Simulation summary

| compound | method | remark | result |
|---|---|---|---|
| cubic ScN(100)/tetragonal CuAlS2(101) stack | r2SCAN+rVV10 | - | work of separation 0.837 J/m2; minimum interfacial distance 1.93 Å; interface dipole -1.11 eV |
| perovskite YScO3(001) covered by fcc Al(110) | r2SCAN+rVV10 with HSE06 band edges | this method failed a lab check: a barrier's change between two metals on one substrate | φBn 3.01 eV; φBp 3.30 eV |
| R-3m NiCl2(0001) on R-3m Ba3Nb2O8(0001) | r2SCAN+rVV10 with HSE06 band edges | - | valence-band offset (film minus the substrate) -2.14 eV; conduction-band offset (film minus the substrate) -4.09 eV |
| orthorhombic Cu3Sn(001)/hexagonal NbN(10-11) stack | r2SCAN+rVV10 | - | work of separation 2.81 J/m2; minimum interfacial distance 2.49 Å; V_CPD 1.00 eV |
| MoSTe/WTeS vdW heterojunction | r2SCAN+rVV10 with HSE06 band edges | this method failed a lab check: barrier for holes | valence-band offset (bottom layer minus the top layer) -1.19 eV |
| bcc Na(110)/cubic Nb3Sn(110) stack, coincidence cell 2 | r2SCAN+rVV10 | - | work of separation 1.22 J/m2; minimum interfacial distance 3.03 Å; V_CPD -1.81 eV |
| orthorhombic Si2N2O(010)/cubic BaSnO3(100) stack | r2SCAN+rVV10 | - | work of separation 2.27 J/m2; minimum interfacial distance 1.66 Å; interface dipole 1.91 eV |
| fcc Pd(100)/Ruddlesden-Popper Ba2ZrS4(001) stack | r2SCAN+rVV10 | - | minimum interfacial distance 2.25 Å; interface dipole 1.89 eV |